Calculated properties

crystal & symmetry & system & functional & remark & result \\
\hline
Mo3VHf2Si3 & #38 & - & MACE-MPA-0 (machine-learned potential) & - & arithmetic mean of the Voigt and Reuss shear moduli 98.53 GPa; Young's modulus E in the Hill approximation 255.9 GPa; maximum zone-centre vibrational frequency of the computational cell 429.5 cm-1; mixing enthalpy with respect to P-62m HfMoSi and P-62m VMoSi 19.80 meV atom⁻¹; ν_VRH 0.299; polycrystalline longitudinal sound velocity 6.109 km/s \\
GaCrTaC(11-20) slab & #164 & 7.5 Å thick & r²SCAN & doubtful & N(E) within ~0.2 eV of EF 0.543 states/eV per atom \\
Pt7Ge & #225 & v_{Pt}× (next to 12 Pt), periodic cell with 32 atoms & GGA-PBEsol & - & N(E) within ~0.4 eV of EF 0.957 states/eV per atom \\
LiPF6(001) slab & #225 & 14.6 Å thick & optB88-vdW & - & ionization potential 10.12 eV \\